1. unsupported 6-cation-layer (010) slab cleaved from ferroelectric o-Hf0.5Zr0.5O2 (Pca21), polar c axis, layer-by-layer Hf/Zr ordering, 3 adsorbed H2O per face per 27 Å² surface unit cell: LDA on r2SCAN+rVV10 geometries (remark: not checked against measurements) energy relative to the bulk monoclinic (P21/c) phase and free H2O at 0 K -224.4 meV per cation, energy of the crystal that it was cut from relative to the bulk monoclinic (P21/c) phase 43.3 meV per cation
2. vacuum-separated HfO2 (110) slab containing 4 cation planes and constructed from the nonpolar orthorhombic structure (space group Pbcn), Miller indices referred to a 4.9 × 5.7 × 5.2 Å cell, 3 H2O adsorbed per 39 Å² surface cell on each side: PBEsol on r2SCAN+rVV10 geometries (remark: not checked against measurements) energy relative to the bulk monoclinic (P21/c) phase and free H2O at 0 K 24.7 meV per cation, energy of the crystal that it was cut from relative to the bulk monoclinic (P21/c) phase 133.1 meV per cation
3. vacuum-separated ZrO2 (101) slab containing 8 cation planes and constructed from the nonpolar orthorhombic structure (space group Pbcn), Miller indices referred to a 5.0 × 5.6 × 5.2 Å cell, 3 H2O adsorbed per 41 Å² surface cell on each side: r2SCAN+rVV10 (remark: not checked against measurements; the Pbcn crystal isn't quite a minimum) energy relative to the bulk monoclinic (P21/c) phase and free H2O at 0 K 99.2 meV per cation